Calculated properties

At the r2SCAN level, a Brᵢ center in OsAl (Pm3̄m) (ground-state configuration, Br adjacent to 2 Al and 4 Os) shows a shortest bromine-aluminum distance of 2.20 angstrom, a shortest bromine-osmium distance of 2.36 angstrom and a distance from Br to the nearest ideal Al lattice site of 1.50 angstrom.